First-principles data

formula & symmetry & system & theory & remark & result \\
\hline
amorphous SiO2 with 4.1 OH per nm² & - & etch step (*O)2SiF2 + HF(g) + NH3(g) → (*O)SiF3 + *OH + NH3(g) (HF breaking the Si-O back bond, with NH3 as the proton's relay; once the site has reacted with 1 HF), at a site where one Si atom starts bonded to F at 1.57, F at 1.58, O at 1.59, O at 1.61 Å, 1.45 nm² cell & RPBE//r2SCAN+rVV10 & not checked against measurements; a proton is already shared or passed in the adsorbed state; one patch of a glass that a learned potential made; one site of one small amorphous model; the surface is metastable, as it has a lower form & combined adsorption energy of the two reactant molecules before reaction (negative = exothermic) -1.10 eV \\
amorphous phase of In-Ga-Zn-O with 2:3:1 cation stoichiometry & - & O atom (neighbours Ga at 1.82 Å (which has 4 O), In at 2.04 Å (6 O), In at 2.13 Å (5 O)), pristine structure from quench run 4, 1 eV line broadening, absolute energy scale set by the measured peak of ZnO & r2SCAN with half a core hole & such values missed their lab check; a learned potential made the glass & leading-edge position of the O K-edge XAS at σ_abs = 0.25 Mb 531.82 eV; centroid energy of the O K-edge absorption spectrum between 528 and 548 eV 538.99 eV; X-ray absorption peak energy E_p (O K edge, 1st of 2 peaks) 537.7 eV; E_peak (O K-edge XAS, 2nd of 2 peaks) 543.1 eV \\
the reaction CCHCHCHCHC* → CCHCHCHCC* + H* on Pt(111) & - & - & rev-vdW-DF2 & - & length of the breaking C-H bond in the transition state 1.44 Å; TS imaginary mode frequency with a frozen slab (absolute value) 991 cm-1; transition-state net Bader charge of the adsorbate -0.26 e; ZPE(TS) − ZPE(reactant state) -0.21 eV \\
gaseous NbCl4(NCO) & - & name: tetrachloro(isocyanato)niobium & G0W0@ωB97X-D3(BJ)//ωB97X-D3(BJ) & not checked against measurements & BE of occupied level 7 (levels counted from the highest, degeneracies grouped) 13.8 eV; BE of occupied level 8 (levels counted from the highest, degeneracies grouped) 14.2 eV; BE of occupied level 9 (levels counted from the highest, degeneracies grouped) 16.3 eV; BE of occupied level 10 (levels counted from the highest, degeneracies grouped) 17.2 eV; BE of occupied level 11 (levels counted from the highest, degeneracies grouped) 18.2 eV; BE of occupied level 12 (levels counted from the highest, degeneracies grouped) 25.0 eV \\
bare hexagonal La2O3(0001) & - & ordered monolayer of the sulfonic acid C10H5F17O3S (R-SO3H → RSO3* + H*, R = 1H,1H,2H,2H-perfluorodecyl, H* on a surface anion), 2.49 molecules per nm², 1 per cell & rev-vdW-DF2 & includes a rearrangement of the surface & number of gauche dihedrals in the tail chains 0 per cell; average number of bonds anchoring the adsorbate to the surface 6 per molecule; average adsorbate–substrate bond length d(O–La) 2.97 Å \\
the aqueous oxidation of the Si-C bond of Si(OSiH3)2(OH)-CH3 (a cluster model of a low-k organosilicate) by H2SO5 & - & 3 further explicit waters, etchant at 1 mol/L, its parts already together, multistep oxidation & ωB97M-V/C-PCM//B3LYP-D4 & this method missed its lab check & G_rel of the reactant complex (RC) at 25 °C, with the infinitely separated reactants set to zero 19.4 kJ mol⁻¹; ΔG_TS1 referenced to the separate reactants (Si–O bond making and H transfer, T = 25 °C) 79.6 kJ mol⁻¹; free energy of the adduct intermediate relative to the isolated reactants at 25 °C 78.4 kJ mol⁻¹; Gibbs free energy change from the separated reactants to the product complex at 25 °C -322.2 kJ mol⁻¹ \\
Zr at the Al Σ3 (112)[11̄0] symmetric tilt GB (fcc) & - & one impurity atom per 0.78 nm² & RPBE & only its sign in r2SCAN was checked against measurements; may depend on the cell's size & Rice-Wang ΔW_sep per solute, most favorable free-surface site on either side of the fracture (< 0 embrittling) 0.69 eV \\
In₂O₃ in the amorphous phase & - & In atom (bonded to 6 O at 2.15 to 2.38 Å) (the lower in coupling of 2 such), defect-free quenched configuration #5 & r2SCAN with semicore states & such values missed their lab check, which had only other elements; a learned potential made the glass & ¹¹⁵In C_Q -188 MHz \\
reactant complex of the gas-phase ligand exchange ScCp2Cl + Si2H6 → ScHCp2 + SiH3SiH2Cl & - & multiplicity: singlet & ωB97M-V//ωB97X-D3(BJ) & not checked against measurements & ΔH_298 with respect to the isolated reactants -31.7 kJ mol⁻¹ \\
aluminium nitride & - & nearest-neighbor Zn_{Al}–Hᵢ pair, spin magnetic moments of 0 and 1 μB in charge states 0 and -1, respectively, metastable in charge state 0 & DD-r2SCAN & one charge is never the lowest (negative U); one vibration describes it poorly; the carrier changes its orbital on the way; from an extrapolated curve; such barriers missed their lab check, and real ones can be far lower & ΔE_b for electron capture, q = 0 (classical, from potential energy curves along the configuration coordinate) 0.69 eV; ΔE_b for e⁻ capture (Marcus), initial charge state 0 0.62 eV \\
2H-MoS2 & P63/mmc & N on S's site next to Nb on Mo's site, 2H polytype, at the measured lattice, charge -1, Cs symmetry & HSE06 hybrid DFT & - & interatomic distance d_N–Mo from the defect N, averaged over 2 adjacent Mo atoms 1.995 Å \\
SiH2Cl2 adsorbed on GaAs(110), with one OH on each top Ga and one H on each top As & - & coverage 0.74 per nm², reacted: split into SiOH3Cl (with OH from the surface, unbound) and Cl (on Ga), 1 Si-Cl bond opened & RPBE-D3//r2SCAN+rVV10 & not checked against measurements; the surface is metastable, as it has a lower form; other products may be lower & energy of reactive adsorption from the gas phase, negative for exothermic adsorption -1.56 eV \\
the gas-phase dissociative electron attachment e⁻ + Mg(NHMe)(NEtMe) → Mg(NEtMe)⁻ + NHMe & - & - & PBE0-D3(BJ)//ωB97X-D3(BJ) & not checked against measurements & E_th (thermochemical, 0 K) 1.89 eV \\
tetragonal P42/nmc ZrO₂ with Sc and Mo substituting 12.5% and 6.25% of the cations, respectively & - & 0 GPa, Zr₂₆Sc₄Mo₂O₆₄ quasirandom supercell, single configuration & r2SCAN+rVV10 & not checked against measurements & isotropic aggregate bulk modulus, (K_V + K_R)/2 186 GPa; Hill-averaged shear modulus 67 GPa \\
gaseous Ge(NCO)4 & - & name: tetrakis(isocyanato)germane & binary-encounter-Bethe (BEB) theory on G0W0 levels//ωB97X-D3(BJ) & not checked against measurements & total electron ionization cross section at 12 eV 0.0266 Å²; total electron ionization cross section at 15 eV 1.28 Å²; total electron ionization cross section at 20 eV 4.52 Å²; total electron ionization cross section at 30 eV 10.8 Å²; total electron ionization cross section at 50 eV 17.2 Å²; total electron ionization cross section at 70 eV 19.4 Å² \\
amorphous Ga-Zn mixed oxide with a molar Ga-to-Zn ratio of 1:2 & - & O atom (of those within 4 Å) whose 1s level changes most at an O vacancy (charge 0) & r2SCAN with half a core hole & such values missed their lab check; a learned potential made the glass; some sites include a lasting rearrangement of the glass & ΔE_onset (O K-edge XAS, same atom with defect minus without, max over 28 sites) 0.36 eV; site-to-site variation in the shift of the oxygen K-edge onset (1σ, 28 sites) 0.39 eV; ΔE_onset at the O K absorption edge (same atom, with defect minus without), mean over the 6 sites with 2 Ga + 1 Zn coordination -0.51 eV; ΔE_onset at the O K absorption edge (same atom, with defect minus without), mean over the 5 sites with 1 Ga + 2 Zn coordination -0.38 eV; ΔE_onset at the O K absorption edge (same atom, with defect minus without), mean over the 5 sites with 1 Ga + 3 Zn coordination -0.75 eV; O K-edge XAS onset shift versus the same atom in the defect-free cell, averaged over 8 sites with 4 Zn neighbours -0.26 eV \\
polar o-ZrO₂ with 6.25% of the cations replaced by Pr and 1.56% of the O sites left vacant as compensation & - & no applied stress, Zr₃₀Pr₂O₆₃ quasirandom supercell (one configuration), homogeneous reversal via polar-spacer layer interchange & HSE06 on r2SCAN+rVV10 geometries & not checked against measurements & polarization reversal barrier 33.6 meV per formula unit \\
gas-phase reaction of AlH(CH₃)₂ with CH₃C(O)OH giving AlH(CH₃C(O)O)(CH₃) and CH₄ & - & - & transition-state theory with Eckart tunneling on PW6B95-D3(BJ)//ωB97X-D3(BJ) & the same calculation in ωB97M-V missed its lab check on rates; in ωB97M-V at 300 °C it's limited by collisions, so only an upper bound; overstated, as the saddle lies below the reactants & common logarithm of the high-pressure limiting rate coefficient in cm³ molecule⁻¹ s⁻¹ at 100 °C -9.4; common logarithm of the high-pressure limiting rate coefficient in cm³ molecule⁻¹ s⁻¹ at 200 °C -9.3; common logarithm of the high-pressure limiting rate coefficient in cm³ molecule⁻¹ s⁻¹ at 300 °C -9.3; common logarithm of the high-pressure limiting rate coefficient in cm³ molecule⁻¹ s⁻¹ at 400 °C -9.5 \\
α-quartz germanium(IV) oxide & - & Y_{Ge} defect, charge +2, spin 3/2, about C1 symmetry, nucleus: O with 2 Ge at 1.75 to 1.76 Å, 5.41 Å from the atom with the most spin & PBEsol on HSE06 geometries & a lower, rearranged state exists; a state with opposed spins is lower; the ground state is unsure & isotropic ¹⁷O HFCC -4.97 MHz; ¹⁷O anisotropic HFCC A_aniso (A∥ = A_iso + 2A_aniso) -2.50 MHz; ¹⁷O C_Q -6.79 MHz; spin-up minus spin-down electron count in the atom's Voronoi cell 0.046 electrons \\
Zn4SeS3 & P-43m & Ge on Zn's site, an ordered alloy & DD-RSH-CAM & a charge may not be stable & E(0/-1) - E_VBM 3.70 eV; E_CBM - E(0/-1) 0.01 eV \\
I-doped 2H-MoS₂ (P63/mmc) with 2.08% of S sites substituted (7.7×10²⁰ cm⁻³) & - & bulk van der Waals crystal, ordered neutral dopants, lattice fixed at undoped-host r2SCAN+rVV10 values, 3m site & r2SCAN+rVV10 & not checked against measurements & mean I nearest-neighbour bond length 2.758 Å; magnitude of the I off-centring from the lattice site 0.42 Å; spin magnetic moment per dopant atom 0.63 Bohr magnetons; average first-nearest-neighbor (1NN) distance at the host site prior to substitution 2.405 Å \\
3C-SiC & F-43m & Si on C's site, 3C polytype, charge +1, spin 1/2, about Cs symmetry, nucleus: Si with 3 C at 1.85 Å and 1 Si at 2.24 Å, 2.24 Å from the atom with the most spin & r2SCAN on HSE06 geometries & the isotropic part lacks core polarization & ²⁹Si Fermi contact term -14.0 MHz; ²⁹Si dipolar hyperfine coupling T (A∥ = a_iso + 2T) -19.8 MHz \\
monoclinic hafnium(IV) oxide & - & Rhᵢ defect, charge +2, spin 1/2, about Ci symmetry, nucleus: Hf with 7 O at 2.04 to 2.25 Å and 1 Rh at 2.57 Å, 2.57 Å from the atom with the most spin, mean of 2 alike & DD-PBE0 on HSE06 geometries & - & spin-up minus spin-down electron count in the atom's Voronoi cell -0.003 electrons \\
gaseous MoO2Cl2(OH2) & - & name: aquadichlorodioxomolybdenum & binary-encounter-Bethe (BEB) theory on G0W0 levels//ωB97X-D3(BJ) & not checked against measurements & total electron ionization cross section at 12 eV 0.0361 Å²; total electron ionization cross section at 15 eV 1.55 Å²; total electron ionization cross section at 20 eV 5.12 Å²; total electron ionization cross section at 30 eV 10.2 Å²; total electron ionization cross section at 50 eV 14.7 Å²; total electron ionization cross section at 70 eV 16.0 Å² \\
gaseous TeO(OH) & - & name: hydroxooxotellurium & binary-encounter-Bethe (BEB) theory on G0W0 levels//ωB97X-D3(BJ) & this method missed its lab check & peak electron-impact total ionization cross section (TICS) 8.25 Å² \\
restructured a-Si₃N₄ bearing F and NH, with 0.9 HF nm⁻² adsorbed & - & 1.16 nm² surface cell & HSE06//r2SCAN+rVV10 & a rebuilt layer, which a real surface needn't reach; one patch of a glass that a learned potential made & highest occupied energy level in the top half of the slab with respect to vacuum -7.16 eV; local LUMO energy in the slab's upper half (vacuum level as zero) -1.84 eV \\
Si₃Ge in the P-4m2 structure with 0.521% substitution of Si by B (1.9×10²⁰ cm⁻³) & - & ordered alloy, neutral-dopant supercell, site adjacent to 4 Si atoms, cell held at the pristine r2SCAN lattice, -42m point symmetry at the site, spin-orbit coupling omitted & LAK on r2SCAN geometries & the same calculation in HSE06 missed its lab check; another form is close in energy, and other methods may prefer it & optical effective mass of holes m*_opt 0.329 m_e; ω_p (unscreened) 0.889 eV \\
monoclinic zirconium(IV) oxide & - & Tc_{Zr} defect, charge -1, spin 1, about C1 symmetry, nucleus: O with 2 Zr at 2.00 to 2.13 Å and 1 Tc at 2.02 Å, 2.02 Å from the atom with the most spin & r2SCAN on HSE06 geometries & in a test radical the isotropic part was over 25% off the all-electron value & isotropic ¹⁷O HFCC -2.60 MHz; ¹⁷O anisotropic HFCC A_aniso (A∥ = A_iso + 2A_aniso) -2.83 MHz \\
a-SiOCN (11 at.% H, Si₄₀O₄₀N₁₈C₁₀H₁₄ supercell) & - & reaction Si-O + HBr → Si-Br + H-O of one molecule with one Si-O bond, for cleavage of one typical 1.61 Å bond between the Si under attack (bound to 2 O, 1 N, 1 C) and the departing O (bound to 2 Si, bond angle 152°) & r2SCAN on r2SCAN+rVV10 geometries & not checked against measurements; the glass is a bond-switching model & initial-state energy (molecule next to the bond) referenced to the free gas and the bare glass -0.20 eV \\
H interstitial near the Al₂SiO₅/GaN(0001) interface & - & N-face (0001̄) GaN/amorphous Al₂SiO₅ interface 2, 2.8 Å on the a-Al₂SiO₅ side, bonded to 1 O in charge state +1, to 1 Al in charge state -1 & r2SCAN meta-GGA & one site in one model; a metastable level in HSE06; the same calculation in HSE06 missed its lab check & trap energy E_T − E_V for the 0/-1 transition, with respect to the GaN valence band 0.92 eV \\
polar orthorhombic (Pca21) Hf0.25Zr0.75O2 with Si on 3.12% of the cation sites & - & stress-free, one quasi-random Zr24Hf7SiO64 cell, uniform polarization reversal through the tetragonal structure & r2SCAN meta-GGA & not checked against measurements & polarization reversal barrier 12.5 meV per formula unit; total energy change on polarization reversal with the dopant configuration frozen -0.6 meV per formula unit; c-axis spontaneous polarization, half the polarization change on switching 45.4 μC cm⁻² \\
polar o-Hf₀.₅Zr₀.₅O₂ co-doped with cation-site Al (6.25%) and anion-site F (3.12%) & - & zero external stress, single Hf₁₅Zr₁₅Al₂O₆₂F₂ SQS cell, concerted ferroelectric switching via tetragonal geometry & r2SCAN+rVV10 & this method missed its lab check; the tetragonal structure is distorted; real films switch at far lower fields & forward-switching intrinsic E_c, from the steepest gradient of the energy–polarization path 10.9 MV/cm; backward-switching intrinsic E_c, from the steepest gradient of the energy–polarization path 11.0 MV/cm \\